compound & system & method & remark & result \\
\hline
a free-standing (101) film of 7 cation layers cut from non-polar orthorhombic (Pbcn) HfO2 & indexed on a 4.9 × 5.7 × 5.2 Å cell, bare & r2SCAN+rVV10 & the same calculation in HSE06 missed its lab check; the k-mesh can miss a band edge & E$_{vac}$ − E$_{VBM}$(bulk) on the side with the higher vacuum level 7.14 eV; E$_{vac}$ − E$_{VBM}$(bulk) on the side with the lower vacuum level 6.83 eV \\
a free-standing (100) film of 8 cation layers cut from polar orthorhombic (Pca21) ZrO2 & polar axis c, with 2 H2O taken up on each face per 26 Å² cell & r2SCAN+rVV10 & not checked against measurements; sensitive to the arrangement of H; the k-mesh can miss a band edge & mean ionization potential (IP) of the top and bottom surfaces 6.37 eV; electron affinity averaged over both surfaces 1.88 eV; calculated band gap (counting any surface states) 4.5 eV \\